## OH-terminated amorphous SiO2 (4.1 OH nm⁻²), band of the antisymmetric C-H stretch of CH3 bonded to N (the highest in wavenumber of 3 such; one mode per cell) at the reacting site before the step O-H* + (O)2Hf(NEtMe)2* → (O)3Hf(NEtMe)* + HNEtMe (earlier: Hf(NEtMe)4 binds at O-H and loses NEtMe as HNEtMe, then the grafted group loses NEtMe as HNEtMe to another O-H), 1.5 nm² cell
DFT-PBEsol results
remark: one small patch, and a learned potential made the glass
mean length of the stretching bonds: 1.102 Å